4H-carborundum, complex formed by an oxygen substitutional on carbon and a magnesium substitutional on silicon, 4H polytype, charge -1, spin 1/2, on the hexagonal site of C and the quasi-cubic site of Si, about Cs symmetry, nucleus: Si with 4 C at 1.89 to 1.90 Å, 2.7 Å from the atom with the most spin / r2SCAN on HSE06 geometries (remark: the isotropic part lacks core polarization) / isotropic part of the ²⁹Si hyperfine tensor -35.3 MHz / axial component b of the ²⁹Si hyperfine tensor (A∥ = a + 2b) -1.68 MHz
diamond cubic Si in Fd-3m, Se on Si's site next to Te on Si's site, charge +1, spin 1/2, about C3v symmetry, nucleus: Si with 4 Si at 2.34 to 2.36 Å, 5.79 Å from the atom with the most spin, mean of 3 alike / DD-PBE0 on HSE06 geometries (remark: probably depends on the cell's size; sensitive to the k-mesh; the isotropic part lacks core polarization) / isotropic part of the ²⁹Si hyperfine tensor -15.1 MHz / axial component b of the ²⁹Si hyperfine tensor (A∥ = a + 2b) -0.44 MHz